We ran scalar-relativistic r2SCAN on an isolated pair of neutral Fe and Mo atoms (lowest electronic state found) and found that its energy of the next electron configuration found above the lowest (1.2 Å apart) is 0.13 eV, its energy of the next electron configuration found above the lowest (1.3 Å apart) is 0.43 eV, its energy of the next electron configuration found above the lowest (1.4 Å apart) is 0.57 eV, its energy of the next electron configuration found above the lowest (1.5 Å apart) is 0.63 eV, its energy of the next electron configuration found above the lowest (1.6 Å apart) is 0.59 eV and its energy of the next electron configuration found above the lowest (1.8 Å apart) is 0.17 eV.
We ran scalar-relativistic r2SCAN on the magnesium–potassium neutral-atom pair in isolation (lowest electronic state found) and found that its energy of the next electron configuration found above the lowest (0.6 Å apart) is 0.16 eV, its energy of the next electron configuration found above the lowest (0.7 Å apart) is 0.69 eV, its energy of the next electron configuration found above the lowest (0.8 Å apart) is 0.86 eV, its energy of the next electron configuration found above the lowest (0.9 Å apart) is 0.59 eV, its energy of the next electron configuration found above the lowest (1 Å apart) is 0.03 eV and its energy of the next electron configuration found above the lowest (1.1 Å apart) is 0.33 eV.
We ran scalar-relativistic r2SCAN on the helium–aluminum neutral-atom pair in isolation (lowest electronic state found) and found that its energy of the next electron configuration found above the lowest (2.6 Å apart) is 0.37 eV and its energy of the next electron configuration found above the lowest (2.8 Å apart) is 0.25 eV.
When an isolated pair of neutral Xe and Os atoms (lowest electronic state found) is calculated with scalar-relativistic r2SCAN, the energy of the next electron configuration found above the lowest (0.4 Å apart) is 0.06 eV, the energy of the next electron configuration found above the lowest (0.6 Å apart) is 0.21 eV, the energy of the next electron configuration found above the lowest (0.7 Å apart) is 0.36 eV, the energy of the next electron configuration found above the lowest (1.2 Å apart) is 0.14 eV, the energy of the next electron configuration found above the lowest (1.3 Å apart) is 0.91 eV and the energy of the next electron configuration found above the lowest (1.4 Å apart) is 0.93 eV.
We ran scalar-relativistic r2SCAN on the manganese–cadmium neutral-atom pair in isolation (lowest electronic state found) and found that its energy of the next electron configuration found above the lowest (1.6 Å apart) is 0.34 eV, its energy of the next electron configuration found above the lowest (1.8 Å apart) is 0.48 eV, its energy of the next electron configuration found above the lowest (2 Å apart) is 0.33 eV, its energy of the next electron configuration found above the lowest (2.2 Å apart) is 0.13 eV, its energy of the next electron configuration found above the lowest (2.4 Å apart) is 0.10 eV and its energy of the next electron configuration found above the lowest (2.6 Å apart) is 0.34 eV.
We ran scalar-relativistic r2SCAN on an isolated pair of neutral Si and La atoms (lowest electronic state found) and found that its energy of the next electron configuration found above the lowest (0.25 Å apart) is 0.55 eV, its energy of the next electron configuration found above the lowest (0.3 Å apart) is 0.42 eV, its energy of the next electron configuration found above the lowest (0.35 Å apart) is 0.40 eV, its energy of the next electron configuration found above the lowest (0.4 Å apart) is 0.36 eV, its energy of the next electron configuration found above the lowest (0.45 Å apart) is 0.20 eV and its energy of the next electron configuration found above the lowest (0.6 Å apart) is 0.72 eV.
When the nickel–osmium neutral-atom pair in isolation (lowest electronic state found) is calculated with scalar-relativistic r2SCAN, the energy of the next electron configuration found above the lowest (0.45 Å apart) is 0.63 eV, the energy of the next electron configuration found above the lowest (0.5 Å apart) is 0.06 eV, the energy of the next electron configuration found above the lowest (0.6 Å apart) is 0.92 eV, the energy of the next electron configuration found above the lowest (0.9 Å apart) is 0.92 eV, the energy of the next electron configuration found above the lowest (1 Å apart) is 0.70 eV and the energy of the next electron configuration found above the lowest (1.1 Å apart) is 0.51 eV.
When an isolated pair of neutral V and Br atoms (lowest electronic state found) is calculated with scalar-relativistic r2SCAN, the energy of the next electron configuration found above the lowest (0.25 Å apart) is 0.87 eV, the energy of the next electron configuration found above the lowest (0.35 Å apart) is 0.05 eV, the energy of the next electron configuration found above the lowest (0.7 Å apart) is 0.39 eV, the energy of the next electron configuration found above the lowest (0.8 Å apart) is 0.11 eV, the energy of the next electron configuration found above the lowest (0.9 Å apart) is 0.20 eV and the energy of the next electron configuration found above the lowest (1 Å apart) is 0.42 eV.
When the aluminum–osmium neutral-atom pair in isolation (lowest electronic state found) is calculated with scalar-relativistic r2SCAN, the energy of the next electron configuration found above the lowest (2.2 Å apart) is 0.52 eV.
We ran scalar-relativistic r2SCAN on the potassium–nickel neutral-atom pair in isolation (lowest electronic state found) and found that its energy of the next electron configuration found above the lowest (2.2 Å apart) is 0.22 eV.
We ran scalar-relativistic r2SCAN on an isolated pair of neutral O and Ir atoms (lowest electronic state found) and found that its energy of the next electron configuration found above the lowest (1.5 Å apart) is 0.29 eV.
When the indium–barium neutral-atom pair in isolation (lowest electronic state found) is calculated with scalar-relativistic r2SCAN, the energy of the next electron configuration found above the lowest (1.8 Å apart) is 0.59 eV, the energy of the next electron configuration found above the lowest (2 Å apart) is 0.38 eV, the energy of the next electron configuration found above the lowest (2.2 Å apart) is 0.13 eV, the energy of the next electron configuration found above the lowest (2.4 Å apart) is 0.21 eV, the energy of the next electron configuration found above the lowest (2.6 Å apart) is 0.56 eV and the energy of the next electron configuration found above the lowest (2.8 Å apart) is 0.86 eV.